Simulation summary

Calculations on CdSnMgO3 (space group Pmm2, no. 25) with r2SCAN yield a crystal density of 4.857 g cm⁻³, a mean nearest-neighbour (NN) spacing of 2.016 Å, a cell length a of 3.565 Å, a b of 11.79 Å, a c of 4.937 Å and a mean Mg-site bond distance (CN = 4) of 1.953 Å.

With PBEsol, we obtain for MnPdCoPt5 (space group Pmm2, no. 25) a crystal density of 17.51 g cm⁻³, a mean nearest-neighbour (NN) spacing of 2.673 Å, a cell length a of 3.816 Å, a b of 3.858 Å, a c of 7.703 Å and a mean Pt-site bond distance (CN = 12) of 2.722 Å.

Calculations on HfZr2TiS8 (space group Amm2) with PBEsol yield a crystal density of 4.010 g cm⁻³, a mean nearest-neighbour (NN) spacing of 2.419 Å, a cell length a of 3.569 Å, a b of 9.927 Å, a c of 15.55 Å and a mean S-site bond distance (CN = 2) of 2.456 Å.

With PBEsol, we obtain for La2YAlO6 (space group Amm2, no. 38) a crystal density of 5.808 g cm⁻³, a mean nearest-neighbour (NN) spacing of 2.117 Å, a cell length a of 3.530 Å, a b of 9.409 Å, a c of 8.432 Å and a mean Al-site bond distance (CN = 4) of 1.838 Å.